Simulation summary

At the PBEsol on HSE06 geometries level, a barium–copper defect pair (Ba_Hf–Cu_i) in m-hafnium(IV) oxide (charge +1, spin 1, about C1 symmetry, nucleus: O with 1 O at 2.04 Å and 4 Hf at 2.14 to 2.75 Å, 4.88 Å from the atom with the most spin) shows an a_iso(¹⁷O) of -30.0 MHz, an axial component of the ¹⁷O hyperfine tensor, (A∥ − A_iso)/2 of -37.1 MHz, a ¹⁷O quadrupole coupling constant of -5.89 MHz and a Voronoi spin population of the atom of 0.460 electrons.
At the r2SCAN on HSE06 geometries level, La on Hf's site next to Sc on Hf's site in HfZrO4 in Pc (polar orthorhombic phase, Hf and Zr in alternate (001) planes, charge -1, spin 1/2, about C1 symmetry, nucleus: O with 1 O at 2.08 Å, 1 Zr at 2.09 Å, 1 Sc at 2.10 Å and 1 La at 2.31 Å, with the most spin) (remark: this charge is never the stable one; in a test radical the isotropic part was over 25% off the all-electron value) shows an a_iso(¹⁷O) of -87.5 MHz and an axial component of the ¹⁷O hyperfine tensor, (A∥ − A_iso)/2 of -81.7 MHz.
According to PBEsol on HSE06 geometries, Mg on Zr's site next to Si on Zr's site in monoclinic ZrO2 in P21/c (charge -1, spin 1/2, about C1 symmetry, nucleus: O with 3 Zr at 2.09 to 2.17 Å, 2.71 Å from the atom with the most spin) (remark: this charge is never the stable one) has an a_iso(¹⁷O) of -6.19 MHz, an axial component of the ¹⁷O hyperfine tensor, (A∥ − A_iso)/2 of -9.99 MHz, a ¹⁷O quadrupole coupling constant of 1.08 MHz and a Voronoi spin population of the atom of 0.064 electrons.
According to PBEsol on HSE06 geometries, Ge on Al's site next to Mg on Al's site in alpha-Al2O3 in R-3c (charge -1, spin 1/2, about C3 symmetry, nucleus: O with 4 Al at 1.83 to 2.00 Å, 4.22 Å from the atom with the most spin, mean of 3 alike) (remark: this charge is never the stable one) has an a_iso(¹⁷O) of -7.93 MHz, an axial component of the ¹⁷O hyperfine tensor, (A∥ − A_iso)/2 of -0.90 MHz, a ¹⁷O quadrupole coupling constant of 2.04 MHz and a Voronoi spin population of the atom of 0.006 electrons.